Computed values

Task: estimate the PET-MAD-S 1.6 (machine-learned potential) result for NaLaIn2Cl6 (R3).
Answer: bulk modulus B$_0$ 15 GPa

Measurements on Ag2ZnSiS4 (monoclinic, Pc) find a band gap of 3.28 eV (direct).
Q: What does MS-PBEl give for Ag2ZnSiS4 (I-4)?
A: The calculated energy gap is 2.0 eV.